First-principles data

Crystal, Case, Functional, Remark, Shortest W–W bond length [angstrom], Longest W–W bond length [angstrom], W(surface)-Cl(adsorbate) bond distance [angstrom]
clean W(110), "surface W atom (bonded to 10 W, and to Cl of the adsorbate; level with the adsorbate-free surface's top heavy atom; one of 3 alike) beside reacted TaCl5 (split into Cl4Ta (on W) and Cl (on W)), surface concentration Γ = 0.88 nm⁻²", r2SCAN+rVV10, other products may be lower, 2.69, 3.18, 2.59